DFT results

DFT-PBEsol gives VPt2Ga (Fm-3m, no. 225) (cell parameters taken from VNi2Ga) a density of states within about 0.2 eV of the Fermi level of 1.094 states/eV per atom, a mean Fermi velocity of 2.960 10⁵ m/s, a spin polarisation near the Fermi level of 19.70 % and a largest spin moment on one atom of 0.837 μB.

DFT-PBEsol predicts that BaSr3SbBr5 (Imm2) (-0.8% biaxial strain in the (010) plane) has a volume of 35.8 Å³ per atom.

DFT (LDA) predicts that TaIr4Al5 (P4/mmm) (remark: doubtful: it includes the strain energy of another functional's geometry) has an energy of formation of -0.86 eV per atom.

DFT (r2SCAN) gives InAl3AsSb3 (R3m, no. 160) (cell parameters taken from InAl3PSb3) a calculated smallest direct gap of 0.853 eV.

DFT-PBEsol predicts that NaCl-type lanthanum monoxide ((001) biaxial strain, ε = +1.5%) has a volume of 16.9 Å³ per atom.

DFT-PBEsol predicts that fluorite-type PtSn2 (Fm-3m) (remark: doubtful) has a density of states within about 0.4 eV of the Fermi level of 0.425 states/eV per atom.

DFT (r2SCAN) gives Ba5Sb4 (Cmce, no. 64) a highest zone-centre vibration of the computed cell of 156.8 cm⁻¹.

MS0 gives K2MgZnF6 (Fm-3m, no. 225) (remark: doubtful: it includes the strain energy of another functional's geometry) an energy of mixing from KZnF3 and KMgF3 in the Pm-3m structure of 1.056 meV/atom.

hybrid DFT (HSE06) predicts that Ga4Al2AsSb5 (P3m1, no. 156) (remark: doubtful: the gap is so narrow that the bands may be inverted) has a mean electron mass of 0.06 electron masses.

PET-OMat-S+D3(BJ) (machine-learned potential) gives HgMg3Se3Te (P3m1, no. 156) a volume of 28.1 Å³ per atom.

BEEF-vdW predicts that Pt4Pd3In (I4/mmm, no. 139) has a density of states within about 0.2 eV of the Fermi level of 1.336 states/eV per atom.

DFT (r2SCAN) predicts that Pb5SnS4Se2 (P-3m1) has a lowest optical phonon at the zone centre (negative if imaginary) of -49.01 cm⁻¹.

SCAN predicts that LaSb2O4I (P4/mmm, no. 123) has an energy of formation of -2.08 eV per atom.

GAM predicts that Sn9Si (I-4, no. 82) has an energy of formation of 0.05 eV per atom.

hybrid DFT (HSE06) predicts that Zr4TiZn (P4/mmm) has a lowest optical phonon at the zone centre (negative if imaginary) of 75.04 cm⁻¹.

PET-OMat-S+D3(BJ) (machine-learned potential) gives NaK3ZrSe4 (P-43m) a bulk modulus of 12 GPa.

HISS gives Ba2H3Cl (P-3m1) a calculated band gap of 3.41 eV.

mTASK predicts that Mg2AlTaO6 (Fm-3m) has a mean electron mass of 0.40 electron masses.

MACE-MPA-0 (machine-learned potential) gives Fe2Pd4CuPt (Cmmm) an energy of formation of -0.12 eV per atom.

DFT (r2SCAN) gives RaCaSe2 (R-3m, no. 166) a lowest optical phonon at the zone centre (negative if imaginary) of 80.64 cm⁻¹, a mean electronic relative permittivity of 4.968, a long-wavelength refractive index (mean over directions) of 2.229 and a birefringence (extraordinary less ordinary index) of 0.031.

DFT-PBEsol gives AgAlSiSe4 (I-4) an energy of formation of -0.51 eV per atom.

hybrid DFT (HSE06) gives Ti5MoC3N3 (P3m1, no. 156) an energy of formation of -1.24 eV per atom.

EV93 gives AgCuZnSiTe4 (I-4) a mean electron mass of 0.09 electron masses.

DFT-PBEsol gives SrSeF6 (C2/m, no. 12) (remark: without LO-TO splitting) a top optical phonon of 568 cm⁻¹.